Calculated properties

- vdW heterostructure of one WS₂ layer atop two MoS₂ layers stacked AbA BaB AbA, stacking sequence read from the bottom up, capital letters denote anions, lattice-matched by strain: r²SCAN+rVV10 (remark: not checked against measurements) lattice constant 3.172 Å, biaxial strain of the MoS2 layer 0.02 %, biaxial strain of the WS2 layer -0.04 %, interlayer binding energy (per interface) 22.24 meV/Å², electrostatic potential step (vacuum above minus below) 31.4 mV, out-of-plane 2D polarization (positive upward) 0.278 pC/m
- a 7-layer stack of WSe2 in AbA BcB CaC AbA BcB CaC AbA stacking, sites lettered from the bottom, anions in capitals: r²SCAN+rVV10 lattice constant (fixed at the lone layer's) 3.303 Å, electrostatic potential step (vacuum above minus below) -294.9 mV, out-of-plane 2D polarization (positive upward) -2.611 pC/m